Crystal, Space group, Case, Functional, Result
IrCrTa2, P4/mmm, at a pressure of 16 GPa, HSEsol, N(E) within ~0.2 eV of EF 0.408 states/eV per atom; mean Fermi velocity ⟨vF⟩ 4.766 10⁵ m/s
Sc4As3Te, Cmmm, -, PBEsol, θD^el 388.2 K